Computed values

Within rigid-ion Morse (force field), Al$_2$O$_3$ (R3m) (+1.5% uniaxial strain along [11-20]) is found to have a strain energy of 1.008 meV atom⁻¹ and a uniaxial tensile stress (negative in compression) of 2.417 GPa.
Within GFN1-xTB (tight binding), γ-CuBr (F-43m) (+1% uniaxial strain along [111]) is found to have a strain energy of 0.347 meV atom⁻¹ and a uniaxial tensile stress (negative in compression) of 0.458 GPa.
Pb2Sn2S3Se (Pm) (+3% shear strain between [010] and [100]) was studied in DFT (PBEsol), where its strain energy equals 2.343 meV atom⁻¹ and its σ$_{shear}$ equals 0.976 GPa.
FeCo$_2$CSn (P4/mmm) (+1.5% biaxial strain in the (001) plane, other dimensions held) was studied in PET-OMat-S (machine-learned potential), where its strain energy equals 7.362 meV atom⁻¹ and its ⟨σ$_∥$⟩ (tension positive) equals 6.659 GPa.
Within DFT (PBE), Cd5Sn (R32) (-1% biaxial strain in the (0001) plane) (remark: doubtful) is found to have a strain energy of 1.363 meV atom⁻¹.
Within PBE+D3(BJ), WS2 (P63/mmc) (+3% uniaxial strain along [11-20], other dimensions held) is found to have a strain energy of 11.44 meV atom⁻¹ and a uniaxial tensile stress (negative in compression) of 6.737 GPa.
Within DFT (PBEsol), TiSiN2O (Cc) (+2.4% biaxial strain in the (010) plane) is found to have a strain energy of 8.678 meV atom⁻¹ and a ⟨σ$_∥$⟩ (tension positive) of 4.453 GPa.
Sn$_4$Ge$_3$ (C2/m) (+2.4% biaxial strain in the (010) plane, other dimensions held) was studied in DFT (PBE) (remark: doubtful), where its strain energy equals 7.648 meV atom⁻¹.
HfTaTi$_2$O$_8$ (Pmmm) (+1% biaxial strain in the (001) plane, other dimensions held) was studied in CHGNet 0.3.0 (machine-learned potential), where its strain energy equals 3.726 meV atom⁻¹ and its ⟨σ$_∥$⟩ (tension positive) equals 5.005 GPa.
Within DFT (PBEsol), GeSi$_2$N$_4$ (P2$_1$/m) (-2.4% biaxial strain in the (001) plane) (remark: doubtful) is found to have a strain energy of 17.97 meV atom⁻¹.
tausonite (SrTiO$_3$) (+3% biaxial strain in the (001) plane, other dimensions held) was studied in DFT (r2SCAN), where its strain energy equals 27.28 meV atom⁻¹ and its ⟨σ$_∥$⟩ (tension positive) equals 11.63 GPa.
Within EAM (force field), awaruite (FeNi$_3$) (+1.5% uniaxial strain along [001], other dimensions held) is found to have a strain energy of 2.817 meV atom⁻¹ and a uniaxial tensile stress (negative in compression) of 5.607 GPa.